Computed values

r2SCAN meta-GGA gives CaIr₂GaP (P4/nmm) a reflection dip wavelength λ_dip of 530 nm and a reflectance at the local minimum of the reflection spectrum of 45 %.

r2SCAN meta-GGA gives Zr₅Sn₃N (P6₃/mcm) a volume of 19.9 Å³ per atom.

r2SCAN meta-GGA gives K₂AgAsO₄ (I4̄) a heat of formation of -1.49 eV atom⁻¹.

r2SCAN meta-GGA predicts that MgHfIrPd (F4̄3m) has an interband imaginary permittivity ε″ at 3 eV of 9.5 and an interband imaginary permittivity ε″ at 5 eV of 10.

r2SCAN meta-GGA gives BaMg₂Sn₂ (I4/mmm) an average Bader volume per Ba atom of 30.2 Å³, an average Bader volume per Mg atom of 8.6 Å³ and an average Bader volume per Sn atom of 50.2 Å³.

r2SCAN meta-GGA gives Y2W4Al3C3 (C2/c) an ω_p of 2.15 eV, a r.m.s. Fermi speed of 2.29 ×10⁵ m/s, a bulk resistivity × electron mean free path of 26.2 ×10⁻¹⁶ Ω m², a plasma frequency along the direction where it is lowest of 1.95 eV, a highest plasma frequency ω_p in any direction of 2.41 eV and a best-axis ρλ of 21.5 ×10⁻¹⁶ Ω m².

r2SCAN meta-GGA predicts that Ra₃OsO₇ (P4/mbm) has a volume of 17.0 Å³ per atom.

r2SCAN meta-GGA predicts that Ba₂ScGeO₆ (Fm3̄m) has a 4p orbital population per Ge atom (occupied states) of 0.9, a centre of gravity of the occupied Ge 4p states with respect to the Fermi energy of -3.99 eV, a 2p orbital population per O atom (occupied states) of 5.1 and a centre of gravity of the occupied O 2p states with respect to the Fermi energy of -1.78 eV.

r2SCAN meta-GGA gives MnZn₃ (P6₃/mmc) a heat of formation of -0.10 eV atom⁻¹.

r2SCAN meta-GGA predicts that La₄FeZn₃ (P4/mmm) has a heat of formation of -0.14 eV atom⁻¹.

HSE06 hybrid DFT gives Pb₂Pa₂S₇ (Imm2) a calculated minimum vertical gap between the valence and conduction bands of 1.56 eV, a calculated E_g (with SOC) of 1.16 eV and a calculated minimum direct band gap with spin-orbit coupling of 1.40 eV.

r2SCAN+rVV10 predicts that C14H17NO3S (P21) has a minimum hydrogen–nitrogen bond distance d_min of 1.03 Å, a minimum carbon–hydrogen bond distance d_min of 1.08 Å, a d_NN(C–C) of 1.38 Å and a minimum oxygen–sulfur bond distance d_min of 1.45 Å.

r2SCAN+rVV10 predicts that K₅H₃Cl₂ (C2/m) has an electron effective mass at 17° from the a axis of 0.50 m0, an electron effective mass along the b axis of 0.65 m0 and an electron effective mass along a direction 17° from the reciprocal axis c* of 1.9 m0.

r2SCAN meta-GGA gives Nd₂Ir₇ (R3̄m) an ω_p of 2.99 eV, a r.m.s. Fermi speed of 2.68 ×10⁵ m/s, a bulk resistivity × electron mean free path of 16.2 ×10⁻¹⁶ Ω m², a plasma frequency along the direction where it is lowest of 2.50 eV, a highest plasma frequency ω_p in any direction of 3.21 eV and a best-axis ρλ of 14.5 ×10⁻¹⁶ Ω m².

r2SCAN meta-GGA predicts that ScMgZn₄ (P6/mmm) has a volume of 16.8 Å³ per atom.

r2SCAN meta-GGA predicts that Ba2Mg4AlGe3 (P-4m2) has an electronic DOS at the Fermi energy of 0.34 per eV per atom.

r2SCAN meta-GGA gives Fe₂Pd₆Zn (Fmmm) a minimum iron–palladium bond distance d_min of 2.58 Å and a minimum palladium–zinc bond distance d_min of 2.59 Å.

r2SCAN meta-GGA gives nickel digermanide (Fm3̄m) an electronic DOS at the Fermi energy of 0.34 per eV per atom.

r2SCAN+rVV10 predicts that Tl3BiSc2Se6 (C2/m) has a ΔE_hull of 5 meV atom⁻¹, an atomization energy per atom of 3.99 eV atom⁻¹, a density ρ of 7.11 g cm⁻³ and a formation energy with SOC of -1.073 eV atom⁻¹.

r2SCAN meta-GGA predicts that Y₄RuIn₂ (C2/m) has an yttrium 4d density of states at the Fermi energy per eV per yttrium atom of 0.89, a ruthenium 4d density of states at the Fermi energy per eV per ruthenium atom of 0.26, an indium 5s density of states at the Fermi energy per eV per indium atom of 0.037 and an indium 5p density of states at the Fermi energy per eV per indium atom of 0.45.

r2SCAN meta-GGA predicts that Hf₃PdPt₂ZnIn₂ (Amm2) has a heat of formation of -0.81 eV atom⁻¹.

r2SCAN meta-GGA predicts that Pt₁₅AlSn₄ (P4/mmm) has a ρλ along the worst axis of 145 ×10⁻¹⁶ Ω m².

r2SCAN+rVV10 gives PtTi₃S₈ (R3̄m) a conduction-band effective mass of 0.52 m0.

r2SCAN meta-GGA predicts that La₃PtIn (P2₁/m) has a volume of 30.8 Å³ per atom.